Within r2SCAN+D4, rhombohedral WS2 is found to have a magnetic moment of 0.00 μB per atom.
Within r2SCAN, monoclinic Ni5Li4O10 (#12) is found to have a magnetic moment of 0.21 μB per atom.
trigonal Zn2YCsPo4 (#164) was studied in r2SCAN, where its heat of formation equals -0.81 eV/atom.
MgFe2O4 (Fd-3m) was studied in r2SCAN+U, where its current spin polarization P (maximized over direction) equals 0.0 %, its maximum altermagnetic splitting ΔE_max equals 0.00 eV, its avg. altermagnetic splitting ΔE_avg equals 0.000 eV and its energy of the lowest non-altermagnetic order relative to the lowest altermagnetic order equals -15.1 meV per magnetic atom.
rhombohedral CaZrB2O6 (#148) was studied in TASK, where its computed E_gap equals 5.83 eV.
tetragonal AlReGe (#107) was studied in r2SCAN, where its density equals 11.13 g cm⁻³ and its cohesive energy of the solid equals 5.27 eV/atom.
Within r2SCAN+U, monoclinic FeMn2O6 (#3) (remark: the magnetic order is undecided) is found to have a magnetic moment of 0.11 μB per atom.
Within PBE, Li4YNiSi2 (R-3m) is found to have a heat of formation of -0.35 eV/atom.
Within r2SCAN+rVV10, Ra5SrO(O2)5 (P4/mmm) is found to have a heat of formation of -2.13 eV/atom.
cubic Sr2SiS4 (#227) was studied in r2SCAN, where its density equals 3.12 g cm⁻³ and its cohesive energy of the solid equals 4.42 eV/atom. Experimentally, Sr2SiS4 (monoclinic, P21/m) has a density of 3.18 g/cm³ (direct density measurement).
RbZn2Sb2 (I4/mmm) was studied in isotropic Eliashberg theory in PBEsol, where its isotropic Eliashberg Tc equals 0.0 K.
Within PBE, orthorhombic TlI is found to have a magnetic moment of 0.00 μB per atom.